First-principles data

According to r2SCAN+rVV10, the reaction N-H* + RuO4 → N-RuO3(OH)* on amorphous Si2N2O (1.7 NH2/nm², 3.4 OH/nm², 3.4 NH/nm²) (1.18 nm² cell) (remark: its edge-sharing tetrahedra may be unusually reactive; one patch of a glass that a learned potential made; the slab has a lower form) has a H–O bond length of the newly formed bond in the product of 0.98 Å and a Ru–N bond length of the newly formed bond in the product of 1.97 Å.
According to r2SCAN+rVV10, the etch step (*Ge)(*GeF)(*Si)SiF + HF(g) → (*GeF)(*Si)SiF2 + *GeH (HF breaking the Si-Ge back bond) on Si0.5Ge0.5(100)-(2×1), with one F on each dimer atom (at the Si that starts bonded to F at 1.59, Si at 2.35, Ge at 2.39 and Ge at 2.47 Å, whose 2.39 Å bond breaks, 1.22 nm² cell) (remark: one random arrangement of the alloy) has a ZPE correction to the activation energy from the adsorbed state of -0.10 eV, a ZPE correction to the transition-state energy relative to the separated reactants of -0.03 eV, a zero-point vibrational energy (ZPVE) correction to the pre-reaction adsorption energy of 0.07 eV and a ZPE(product) − ZPE(separated reactants) of 0.01 eV.
According to transition-state theory on r2SCAN+rVV10, the reaction O-[C5H13O2Si]* + HfCl4 → O-HfCl3* + [C5H13O2Si]Cl at a full inhibitor layer of trimethoxy(propyl)silane (bound by Si(nPr)(OMe)3 + H* → SiC5H13O2* + CH4O; 1.6 per nm²) on amorphous Ta2O5 surface with an OH density of 4.7 nm⁻² (1.27 nm² cell, gas at 10 Pa) (remark: not checked against measurements; one patch of a glass that a learned potential made; the slab has a lower form; with estimated vibrations) has a base-10 logarithm of the Arrhenius A factor for reaction from the adsorbed precursor state in s⁻¹ at 250 °C of 13.1 and a base-10 logarithm of the unimolecular rate constant from the adsorbed state in s⁻¹ at 250 °C of -4.8.
According to PBEsol ΔSCF on r2SCAN+rVV10 geometries, an Al atom (bonded to O and 2 C, and to O of the surface) of intact adsorbed AlMe2(OiPr) on hydroxyl-terminated α-Al2O3(0001) at a bridging OH coverage of 15.3 nm⁻² (coverage 0.73 per nm²) (remark: not checked against measurements) has a ΔBE(Al 2p3/2) vs. Al bonded to O and 2 C in AlMe2(OiPr) gas of -2.24 eV.
According to rev-vdW-DF2//r2SCAN+rVV10, structurally rearranged OH-functionalized amorphous SiO2 that has adsorbed 2.8 HF molecules per square nanometer (1.45 nm² cell) (remark: a rebuilt layer, which a real surface needn't reach; one patch of a glass that a learned potential made) has a vacuum-level shift ΔE_vac from the unmodified surface, with the slab-interior potential as reference of 0.69 eV.
According to transition-state theory on optB88-vdW//r2SCAN+rVV10, the reaction HfI4 → HfI3* + I* at a full inhibitor layer of butylphosphonic acid (bound by BuPO3H2 → PC4H10O3* + ½ H2; 5.4 per nm²), less one molecule per cell, on clean W(110) (1.48 nm² cell, gas at 10 Pa) (remark: not checked against measurements; from a constrained structure, not a true saddle; the inhibitors move aside, over an unknown barrier; the product can fall back, so it assumes a further step that takes 1 s; the reference layer relaxed to a lower form; the top may be a constrained point on the way into the layer; with estimated vibrations) has a log10 of the net rate per site in s⁻¹ at 150 °C, for this reaction in the absence of competing ones of -20.4, a log10 of the net rate per site in s⁻¹ at 250 °C, for this reaction in the absence of competing ones of -19.3 and a log10 of the net rate per site in s⁻¹ at 350 °C, for this reaction in the absence of competing ones of -18.5.
According to ωB97M-V//PBE0-D3(BJ), the gas-phase reaction Hf(NHiPr)(NMe2)3 → Hf(NH2)(NMe2)3 + propene (remark: not checked against measurements) has a reaction enthalpy ΔH_r at T = 298 K of 69.3 kJ/mol, a ΔG_rxn at 298 K and 1 bar of 10 kJ/mol, a ΔG_rxn at 500 K and 1 bar of -32 kJ/mol and a ΔG_rxn at 700 K and 1 bar of -75 kJ/mol.
According to optB88-vdW//rev-vdW-DF2, CH2NH* → CH2* + NH* on Ru(0001) (remark: the same calculation in rev-vdW-DF2 missed its lab check) has an activation energy from the adsorbed reactant of 1.15 eV and an E_TS relative to the gas-phase reactant of -0.71 eV.
At the transition-state theory with Eckart tunneling on ωB97M-V//ωB97X-D3(BJ) level, the gas-phase protolysis SiHCl3 + HI → SiCl3I + H2 (remark: this method missed its lab check on rates) shows a common logarithm of the high-pressure limiting rate coefficient in cm³ molecule⁻¹ s⁻¹ at 100 °C of -39.8, a common logarithm of the high-pressure limiting rate coefficient in cm³ molecule⁻¹ s⁻¹ at 200 °C of -34.2, a common logarithm of the high-pressure limiting rate coefficient in cm³ molecule⁻¹ s⁻¹ at 300 °C of -30.4 and a common logarithm of the high-pressure limiting rate coefficient in cm³ molecule⁻¹ s⁻¹ at 400 °C of -27.8.
At the r2SCAN+rVV10 level, the reaction [C2H5O]* + MoCl5 → Cl* + [C2H5O]MoCl4 at a full inhibitor layer of ethanol (bound by EtOH → C2H5O* + ½ H2; 6.7 per nm²), less one molecule per cell, on TiN (100), bare (1.78 nm² cell) (remark: not checked against measurements) shows a reaction energy to the fully separated products, referenced to the separated reactants of -0.23 eV.
At the ωB97M-V//ωB97X-D3(BJ) level, gaseous Fe(allyl) (name: (allyl)iron) (remark: a ground state's spin is unsure) shows an E(anion, optimized) − E(anion, neutral geometry) of -0.04 eV.
According to transition-state theory with Eckart tunneling on ωB97M-V//ωB97X-D3(BJ), the gas-phase oxygen transfer Pt(CH3)2(cod) + N2O → PtO(CH3)2(cod) + N2 (cod: 1,5-cyclooctadiene) (remark: this method missed its lab check on rates) has a log10 per-collision reaction probability (HPL, 100 °C) of -31.1, a log10 per-collision reaction probability (HPL, 200 °C) of -25.2, a log10 per-collision reaction probability (HPL, 300 °C) of -21.4 and a log10 per-collision reaction probability (HPL, 400 °C) of -18.7.